orthorhombic Hg₂MgS₃(100) surface (Cmc2₁, No. 36), t_film = 12.3 Å | hybrid DFT (HSE06) | VBM depth below vacuum: 6.61 eV
triclinic AgP₂BiS₆ (P1̄, No. 2), As dopant on a S site (AsS) (site 2 of 6), 1 in every 24 substituted | DFT (PBEsol) | energy of substitution: 1.51 eV